Computed values

Al3Ga3InSb7 (space group P1), neutral interstitial O atom, relative to the pure elements, supercell of 28 atoms by MACE-MPA-0+D3(BJ) (machine-learned potential) → formation energy E_f -2.12 eV
AlGa4InN6 (space group R3), neutral antisite Al on the Ga sublattice (site 2 of 2), relative to the pure elements, supercell of 24 atoms by GGA-PBEsol → formation energy E_f -1.78 eV
YLaSbTe (space group R3m), neutral vacant Te site, relative to the pure elements, supercell of 28 atoms by r²SCAN → formation energy E_f 4.37 eV
Rh2ZnIn2 (space group P4/mbm), neutral Zn-on-In antisite, 30-atom cell, from the pure elements by mBEEF (remark: doubtful: it includes the strain energy of another functional's geometry) → formation energy E_f 0.31 eV
Mo5Ta2Ti (space group I4/mmm), neutral vacant Ta site, relative to the pure elements, supercell of 32 atoms by GGA-PBEsol → formation energy E_f 4.52 eV
Sn3InCuAu (space group P3m1), neutral vacant Au site (next to 1 Au, 1 Cu and 6 Sn), relative to the pure elements, supercell of 36 atoms by PET-OMAD-S (machine-learned potential) → formation energy E_f 0.73 eV
Al3In2P2As3 (space group Imm2), neutral antisite Al on the P sublattice (next to 4 Al), relative to the pure elements, supercell of 30 atoms by MACE-MPA-0 (machine-learned potential) → formation energy E_f 2.66 eV
Na3BS3 (space group C2/c), neutral B vacancy, 28-atom cell, from the pure elements by vdW-DF-cx (remark: doubtful: it includes the strain energy of another functional's geometry) → formation energy E_f 2.80 eV
Y3SeS2 (space group P-3m1), neutral interstitial N atom, relative to the pure elements, supercell of 24 atoms by SevenNet-l3i5 (machine-learned potential) → formation energy E_f -0.13 eV
Sc2VInN (space group P4/mmm), neutral In vacancy, 30-atom cell, from the pure elements by r²SCAN → formation energy E_f 3.00 eV
Ba2As (space group Fm-3m), neutral vacant Ba site, As-rich case, periodic cell with 24 atoms by SOGGA (remark: doubtful: it includes the strain energy of another functional's geometry) → formation energy E_f -0.30 eV
Tl2SeBr6 (space group I4/m), neutral antisite Se on the Br sublattice (site 1 of 2), relative to the pure elements, supercell of 36 atoms by vdW-DF2 (remark: doubtful: it includes the strain energy of another functional's geometry) → formation energy E_f 1.82 eV
Heusler AlAu2Sc, neutral antisite Al on the Sc sublattice, relative to the pure elements, supercell of 32 atoms by GGA-PBEsol → formation energy E_f 1.77 eV
Pt4Ti4GeSi3 (space group R3m), neutral vacant Ti site (site 1 of 4), relative to the pure elements, supercell of 36 atoms by r²SCAN → formation energy E_f 4.58 eV
ZrTaIr6 (space group P4/mmm), neutral Zr-on-Ta antisite, 32-atom cell, from the pure elements by GGA-PBEsol → formation energy E_f -0.16 eV
MoTiS3Se (space group R3m), neutral interstitial O atom, relative to the pure elements, supercell of 24 atoms by LDA (remark: doubtful: it includes the strain energy of another functional's geometry) → formation energy E_f -2.64 eV
TiZrHf2Se8 (space group P3m1), neutral interstitial F atom, relative to the pure elements, supercell of 36 atoms by r²SCAN (remark: doubtful: it includes the strain energy of another functional's geometry) → formation energy E_f -1.49 eV
Co7Zr4Ge6 (space group Im-3m), neutral vacant Zr site, relative to the pure elements, supercell of 34 atoms by LDA → formation energy E_f 3.73 eV
PdCo4Se8 (space group I-4m2), neutral vacant Se site (4-fold site), relative to the pure elements, supercell of 26 atoms by r2SCAN+rVV10 (remark: doubtful: it includes the strain energy of another functional's geometry) → formation energy E_f 2.42 eV
FeWNb14 (space group P4/mmm), neutral vacant Nb site (site 2 of 5), relative to the pure elements, supercell of 32 atoms by PET-OMat-S (machine-learned potential) → formation energy E_f 2.32 eV
Ga3AlSe2S2 (space group P3m1), neutral Ga-on-Se antisite (site 1 of 2), 32-atom cell, from the pure elements by r2SCAN+D3(BJ) → formation energy E_f 3.35 eV
Zr2GaN (space group R3m), neutral Ga vacancy, 28-atom cell, from the pure elements by r2SCAN-L (remark: doubtful: it includes the strain energy of another functional's geometry) → formation energy E_f 2.75 eV
PdRh4Sr2Sb3 (space group P-4m2), neutral vacant Sb site (4-fold site), relative to the pure elements, supercell of 30 atoms by PET-OMAD-S (machine-learned potential) → formation energy E_f 3.18 eV
AlRuTi6C4 (space group P-6m2), neutral vacant C site (site 2 of 2), relative to the pure elements, supercell of 48 atoms by PET-OMAD-S (machine-learned potential) → formation energy E_f 1.77 eV
GaIn8Pt3 (space group Pm-3m), neutral antisite In on the Pt sublattice, relative to the pure elements, supercell of 24 atoms by rMS-RPBEl (remark: doubtful: it includes the strain energy of another functional's geometry) → formation energy E_f 2.05 eV
MnCsAs (space group P4/nmm), neutral vacant Cs site, relative to the pure elements, supercell of 24 atoms by GGA-PBEsol (remark: doubtful: this method may have relaxed the cell to another structure than the given one) → formation energy E_f 1.14 eV
Ba2PdAu3Zn4 (space group P-4m2), neutral Au-on-Zn antisite (site 3 of 3), 30-atom cell, from the pure elements by MACE-MPA-0 (machine-learned potential) → formation energy E_f 0.04 eV
W2SeTe3 (space group P-6m2), neutral Se-on-Te antisite (site 2 of 3), 48-atom cell, from the pure elements by LDA (remark: doubtful: it includes the strain energy of another functional's geometry) → formation energy E_f -0.65 eV
MnMoWV (space group F-43m), neutral vacant Mo site, relative to the pure elements, supercell of 32 atoms by GGA-PBEsol (remark: doubtful: the cells may be in different spin or electronic states, so their differences needn't come from the stated change) → formation energy E_f 2.20 eV
Mo4W5Ta (space group P4/mmm), neutral antisite Mo on the W sublattice (site 3 of 3), relative to the pure elements, supercell of 40 atoms by r²SCAN → formation energy E_f 0.03 eV
In3Pd4Mg2 (space group P-3m1), neutral antisite Mg on the Pd sublattice (8-fold site), relative to the pure elements, supercell of 36 atoms by r2SCAN-L (remark: doubtful: it includes the strain energy of another functional's geometry) → formation energy E_f 1.05 eV
In6As5Sb (space group P-1), neutral interstitial Li atom, relative to the pure elements, supercell of 24 atoms by GGA-PBEsol → formation energy E_f -0.68 eV